Calculated properties

Q: What does LAK on r²SCAN geometries give for InGaZnO4 (R3m) with Ge on 11.1% of the Ga sites (1.4×10²¹ cm⁻³) (crystal with Ga and Zn in separate layers, periodic array of neutral dopants, at the undoped r2SCAN lattice, no spin-orbit coupling) (remark: the same calculation in HSE06 missed its lab check)?
A: The Burstein–Moss shift ΔEBM (undoped host, rigid bands, same electron concentration) is 1.323 eV, the electron effective mass from the plasma frequency (undoped host, rigid bands, same n) is 0.466 m_0 and the unscreened Drude plasma frequency of the pure host with equivalent rigid-band electron doping is 2.01 eV.

Task: estimate the HSE06 on r²SCAN geometries result for Ge (Fd-3m) doped with 1.85 at.% substitutional Al (8.1×10²⁰ cm⁻³) (periodic neutral impurities, r2SCAN lattice of the undoped host, spin-orbit coupling neglected, conduction band minimum taken at the L point) (remark: this method missed its lab check).
Answer: increase in the optical gap ΔEg,opt 0.625 eV, optical effective mass of holes m*_opt 0.296 m_0 and bare free-carrier plasmon energy 1.94 eV

Q: What does DFT (r2SCAN) give for InGaZnO4 (R3m) with Si on 25% of the In sites (3.1×10²¹ cm⁻³) (crystal with Ga and Zn in separate layers, periodic array of neutral dopants, at the undoped r2SCAN lattice, no spin-orbit coupling) (remark: the same calculation in HSE06 missed its lab check)?
A: The Burstein–Moss shift ΔEBM (undoped host, rigid bands, same electron concentration) is 1.984 eV, the electron effective mass from the plasma frequency (undoped host, rigid bands, same n) is 0.659 m_0 and the unscreened Drude plasma frequency of the pure host with equivalent rigid-band electron doping is 2.53 eV.

Task: estimate the TASK on r²SCAN geometries result for GaN (P63mc) with Si on 2.08% of the Ga sites (9.2×10²⁰ cm⁻³) (periodic array of neutral dopants, at the undoped r2SCAN lattice, no spin-orbit coupling) (remark: the same calculation in HSE06 missed its lab check).
Answer: Burstein–Moss shift ΔEBM (undoped host, rigid bands, same electron concentration) 1.313 eV, electron effective mass from the plasma frequency (undoped host, rigid bands, same n) 0.406 m_0 and unscreened Drude plasma frequency of the pure host with equivalent rigid-band electron doping 1.76 eV

Q: What does TASK on r²SCAN geometries give for heavily doped InP (F-43m) with 1.56% substitution of In by Be ([Be] = 3.1×10²⁰ cm⁻³) (without spin-orbit coupling, r2SCAN+rVV10 cell size and shape kept as before doping, periodically spaced neutral dopants) (remark: the same calculation in HSE06 missed its lab check)?
A: The optical band gap widening of the undoped host with the same number of holes in the rigid-band model is 0.213 eV, the Drude effective mass for an equal density of holes in the rigid bands of the undoped host is 0.487 m_0 and the unscreened ħω_p (undoped host, rigid bands, same hole concentration) is 0.932 eV.

Task: estimate the LAK on r²SCAN geometries result for GaAs (F-43m) with S on 1.56% of the As sites (3.4×10²⁰ cm⁻³) (periodic array of neutral dopants, at the undoped r2SCAN lattice, no spin-orbit coupling) (remark: the same calculation in HSE06 missed its lab check).
Answer: Burstein–Moss shift ΔEBM (undoped host, rigid bands, same electron concentration) 0.524 eV, electron effective mass from the plasma frequency (undoped host, rigid bands, same n) 0.191 m_0 and unscreened Drude plasma frequency of the pure host with equivalent rigid-band electron doping 1.58 eV

Q: What does HSE06 on r²SCAN geometries give for GaAs (F-43m) with Mg on 3.7% of the Ga sites (8.1×10²⁰ cm⁻³) (periodic array of neutral dopants, at the undoped r2SCAN lattice, no spin-orbit coupling) (remark: this method missed its lab check)?
A: The optical band gap widening of the undoped host with the same number of holes in the rigid-band model is 0.480 eV, the Drude effective mass for an equal density of holes in the rigid bands of the undoped host is 0.408 m_0 and the unscreened ħω_p (undoped host, rigid bands, same hole concentration) is 1.66 eV.

Task: estimate the DFT (r2SCAN) result for R3m InGaZnO4 with 25% of the Zn atoms replaced by Si (3.1×10²¹ cm⁻³) (crystalline, separate Ga and Zn layers, periodic dopants (q = 0), undoped r2SCAN cell, w/o SOC) (remark: the same calculation in HSE06 missed its lab check).
Answer: Burstein–Moss shift ΔEBM (undoped host, rigid bands, same electron concentration) 2.686 eV, electron effective mass from the plasma frequency (undoped host, rigid bands, same n) 0.797 m_0 and unscreened Drude plasma frequency of the pure host with equivalent rigid-band electron doping 3.26 eV